Simulation summary

With PBEsol, we obtain for CuAl3 (P4/mmm) (remark: doubtful) an average band velocity magnitude at E_F of 10.35 10⁵ m/s.
Calculations on NbAl2 (Fm-3m) with PBE yield an average band velocity magnitude at E_F of 3.732 10⁵ m/s.
With PBE, we obtain for NiCdZn2 (P4/mmm) (remark: doubtful) an average band velocity magnitude at E_F of 6.822 10⁵ m/s.
Calculations on YNbCoAu (Amm2) (at 12 GPa) with LDA yield an average band velocity magnitude at E_F of 3.367 10⁵ m/s.
With LAK, we obtain for simple cubic antimony an average band velocity magnitude at E_F of 16.70 10⁵ m/s.
With vdW-DF-C09, we obtain for CsCl-type IrAl (at 4 GPa) an average band velocity magnitude at E_F of 4.576 10⁵ m/s.
With LDA, we obtain for B1 cadmium selenide an average band velocity magnitude at E_F of 4.506 10⁵ m/s.
With r2SCAN, we obtain for Mg3Hg (Pm-3m) (lattice fixed to that of Mg3In) (remark: doubtful) an average band velocity magnitude at E_F of 10.45 10⁵ m/s.
With PBEsol, we obtain for PdBi (P63/mmc) (remark: doubtful) an average band velocity magnitude at E_F of 7.943 10⁵ m/s.
With r2SCAN, we obtain for Zn2SSe (R-3m) (on the lattice of Sn2SSe) an average band velocity magnitude at E_F of 2.953 10⁵ m/s.
Calculations on Pb2Cd (I4/mmm) with PBEsol yield an average band velocity magnitude at E_F of 10.49 10⁵ m/s.
With r2SCAN, we obtain for TiNbN2 (P4/mmm) (+1.6% biaxial strain in the (110) plane) (remark: doubtful) an average band velocity magnitude at E_F of 7.345 10⁵ m/s.